Task: estimate the HSE06 on r²SCAN geometries result for an O atom (bonded to 3 In; 3.58 Å from the defect) at interstitial H (charge -1; as a hydroxyl; nearest metals Ga at 2.4 Å, In at 2.6 Å, Ga at 2.6 Å, In at 3.0 Å and Zn at 3.1 Å) in amorphous mixed oxide of indium, gallium and zinc in the atomic proportions 2:3:1 (remark: such values missed their lab check; a learned potential made the glass; metals trap two of the electrons, and in HSE06 such forms are almost never as stable as charge +1).
Answer: quadrupole coupling C_Q of ¹⁷O 3.63 MHz

Task: estimate the rev-vdW-DF2 result for O in place of one Si atom 2.5 Å below the Ni/Si-terminated NiSi(111) surface (axes b < a < c, O relaxes off the site) (remark: this method missed its lab check on pure metals; a whole plane shifted sideways, so it may depend on the slab's size; metastable, as the impurity lies over 1 eV lower away from the site).
Answer: substitution energy (O taken from gaseous H2O minus H2, Si returned to solid Si) 2.89 eV

Task: estimate the PBEsol result for the band of the torsion of CH3 bonded to N (mixed with the skeletal bend at Hf bonded to Ge and three N; 3 modes per cell) at the reacting site after the step Ge-H* + Hf(NMe2)4 → Ge-Hf(NMe2)3* + HNMe2 on Ge(100)-(2×1):H with one H bonded to each Ge of every dimer (supercell cross-section 1.3 nm²) (remark: the product may have lower forms).
Answer: harmonic wavenumber (intensity-weighted mean) 297 cm-1

Q: What does transition-state theory on optB88-vdW//r²SCAN+rVV10 give for the reaction [C8H17O3P]H* + HfCp(NMe2)3 → [C8H17O3P]Hf(C5H5)(NMe2)2* + HNMe2 (HfCp(NMe2)3 = (cyclopentadienyl)tris(dimethylamido)hafnium) at a full inhibitor layer of octylphosphonic acid (bound by OctPO3H2 → PC8H18O3* + ½ H2; 5.4 per nm²), less one molecule per cell, on bare W(110) (1.48 nm² cell, gas at 10 Pa) (remark: not checked against measurements; from a constrained structure, not a true saddle; the reference layer relaxed to a lower form; with estimated vibrations)?
A: The Arrhenius activation energy of the reaction from the adsorbed state (250 °C) is 7.31 eV, the log10 of the rate constant of the reaction from the adsorbed state in s⁻¹ (250 °C) is -62.2 and the log10 of the reaction probability per collision (250 °C) is -73.6.

Q: What does transition-state theory on rev-vdW-DF2//r²SCAN+rVV10 (no better than guessing on published processes) give for the initial uptake of HfCl4 after the inhibitor benzotriazole (100 Pa; a full layer wherever it stays) on clean Cu(111) compared with amorphous SiO₂ with an OH density of 4.1 nm⁻² (precursor supplied at 10 Pa) (remark: this method missed its lab check on sticking probabilities; first steps on ideal surfaces, not a film's selectivity; one patch of a glass that a learned potential made; the limits are for a further step that takes 1 s or no time; the slab has a lower form; this approach missed its lab check on selectivity; uptake on Cu(111) is rough; uptake on SiO2 may be too low)?
A: The lower limit of log10 of the uptake rate on Cu(111) over that on SiO2 (150 °C) is -41.6, the lower limit of log10 of the uptake rate on Cu(111) over that on SiO2 (250 °C) is -35.9, the lower limit of log10 of the uptake rate on Cu(111) over that on SiO2 (350 °C) is -32.1, the upper limit of log10 of the uptake rate on Cu(111) over that on SiO2 (150 °C) is -29.2, the upper limit of log10 of the uptake rate on Cu(111) over that on SiO2 (250 °C) is -23.6 and the upper limit of log10 of the uptake rate on Cu(111) over that on SiO2 (350 °C) is -19.8.

Q: What does PBE0-D3(BJ)/SMD//B3LYP-D4 give for the aqueous cleavage of the Ta-O bond of TaO(OH)2-OTaO(OH)2 (a cluster model of Ta2O5) by H3PO4 (3 further explicit waters, etchant at 1 mol/L, a path on which the metal first binds the new group) (remark: this method missed its lab check; includes the metal's uptake of water; the metal may hold too few waters; forms with a further bridge, which can be much lower, were left out)?
A: The Gibbs energy of the reactant complex relative to the separated reactants (25 °C) is -64.9 kJ/mol, the Gibbs energy of the first transition state relative to the separated reactants (Ta-O forms, 25 °C) is -50.9 kJ/mol, the Gibbs energy of the first intermediate relative to the separated reactants (with the bond whole and a new group other than water on the metal, 25 °C) is -82.3 kJ/mol, the Gibbs energy of the second transition state relative to the separated reactants (2 H transfers, 25 °C) is -59.4 kJ/mol, the Gibbs energy of the second intermediate relative to the separated reactants (with the bond whole and a new group other than water on the metal, 25 °C) is -79.2 kJ/mol and the Gibbs energy of the third transition state relative to the separated reactants (Ta-O breaks, 25 °C) is -41.1 kJ/mol.

Q: What does HSE06 give for the C–C complex (C_Si–C_Si) in β-Si₃N₄ (charge +1, spin 1/2, about Cs symmetry, nucleus: Si with 4 N at 1.73 to 1.79 Å, 1.79 Å from the atom with the most spin) (remark: the isotropic part lacks core polarization)?
A: The isotropic ²⁹Si hyperfine coupling a is 34.4 MHz and the axial ²⁹Si hyperfine coupling b (A∥ = a + 2b) is -0.63 MHz.

Q: What does HSE06 on r²SCAN geometries give for an O atom (neighbours Ga at 1.81 Å (which has 4 O), Zn at 1.95 Å (4 O), In at 2.06 Å (4 O); 2.77 Å from the defect) at an O vacancy holding one H (charge 0; as H on metal; the missing O was bonded to 2 Ga and 1 Zn; nearest metals In at 1.9 Å, Zn at 2.2 Å, Ga at 2.7 Å, In at 3.0 Å and Ga at 3.1 Å) in amorphous mixed oxide of indium, gallium and zinc in the atomic proportions 1:1:2 (remark: a learned potential made the glass; it may ionize in a larger cell; this form is never the stable one in HSE06)?
A: The net s spin on the atom (in its PAW sphere) is 0.008 electrons and the net p spin on the atom (in its PAW sphere) is 0.070 electrons.

Q: What does r²SCAN+rVV10 give for a surface Al atom (bonded to 6 Ni and 2 Al, and to N of the adsorbate; 0.2 Å above the adsorbate-free surface's top heavy atom; one of 2 alike) beside reacted SiH(NMe2)3 (split into C6H18N3Si (on Al and Ni) and H (on Ni)) on bare NiAl(110) (coverage 1.08 per nm²) (remark: other products may be lower)?
A: The shortest bond length Al-Ni is 2.50 Å, the longest bond length Al-Ni is 2.72 Å, the shortest bond length Al-Al is 2.88 Å, the longest bond length Al-Al is 2.94 Å and the bond length Al-N (to the adsorbate) is 2.14 Å.

Task: estimate the PBEsol result for an N vacancy in a stack of monoclinic HfO₂(010) sandwiched between TiN(001) electrodes (interface 1, electrode-side interfacial plane, coordination 5 Ti, 9.4×10^13 cm^-2) (remark: one site in one model; not checked against measurements).
Answer: formation energy at the electrode's Fermi level (against N2 molecules) 2.88 eV

Q: What does PBEsol ΔSCF on r²SCAN+rVV10 geometries give for a C atom (in CH2O; bonded to 2 H and O, and to O of the surface) of reacted HCHO (turned into CH3O2 (with OH from the slab, on Hf)) on amorphous HfO2 with 6.7 OH per nm² (coverage 0.84 per nm²) (remark: not checked against measurements; one small patch, and a learned potential made the glass; other products may be lower)?
A: The core-level C 1s binding-energy shift (relative to C bonded to 2 H and O in gaseous HCHO) is -2.77 eV.

Q: What does r²SCAN+rVV10 give for (Mg, Si)-codoped w-GaN with Mg on 16.7% and Si on 16.7% of cation sites ((0001) film, εxx = εyy = -2%, single SQS cell (Ga₃₂Mg₈Si₈N₄₈))?
A: The density is 5.327 g/cm³, the effective polar phonon frequency (perpendicular to c) is 596 cm-1 and the effective polar phonon frequency (along c) is 561 cm-1.